Computed values

We ran SevenNet-l3i5 (machine-learned potential) on Cu2Co3Ni3 (P4mm) and found that its volume is 11.1 A^3/atom.
When Re2MoTi (#225) (-2% isotropic strain within the (110) plane) is calculated with SCAN, the volume is 14.5 A^3/atom.
When VNiNa2O4 (#12) is calculated with PBE, the formation energy is -1.70 eV atom⁻¹.
We ran PET-OMat-S (machine-learned potential) on AsTe (#225) (-0.5% isotropic strain within the (111) plane) and found that its strain energy per atom is 0.244 meV per atom and its mean in-plane stress σ∥ (positive = tensile) is -0.266 GPa.
We ran PBE on V3MnLi2O8 (#160) (under 4 GPa pressure) and found that its volume is 10.0 A^3/atom.
We ran PBEsol on a free-standing 2D crystal of MoWTe4 (uniaxial strain of +1.5% in the sheet plane, transverse to the shortest primitive vector, no Poisson relaxation) and found that its IP is 4.87 eV.
We ran r2SCAN+rVV10 on SnMg2SiO6 (#146) and found that its formation energy is -2.73 eV atom⁻¹.
We ran PBEsol on Al2AsSb (P3m1) and found that its lowest ω_opt(Γ) (< 0 if imaginary) is 35.47 1/cm.